Calculated properties

According to rev-vdW-DF2//r2SCAN+rVV10, the reaction O-SiHCl(OH)* + H2O → O-SiH(OH)2* + HCl (co-reactant's ligand exchange; following O-H* + SiHCl3 → O-SiHCl2* + HCl and then O-SiHCl2* + H2O → O-SiHCl(OH)* + HCl; the grafted Si is bonded to one O of the surface) on low-cristobalite SiO2(101) carrying 4.9 single (Q³) SiOH groups per 100 Å² (1.63 nm² supercell) (remark: r2SCAN+rVV10 missed its lab check on barriers; a higher saddle may lie on the way) has an activation barrier (from the adsorbed state) of 1.02 eV, a transition-state energy (relative to the separated reactants) of 0.31 eV and a reverse barrier (from the adsorbed products) of 0.67 eV.